Calculated properties

1. tetragonal CoHfNi2 (space group P4/mmm): DFT (r2SCAN) N_5d(EF) of Hf in states/(eV·Hf atom) 0.095, N_3d(EF) of Co in states/(eV·Co atom) 0.87, N_3d(EF) of Ni in states/(eV·Ni atom) 0.50
2. hexagonal Ir3LaSn2 (space group P6/mmm): DFT (r2SCAN) N(EF) including spin-orbit coupling 0.42 per eV per atom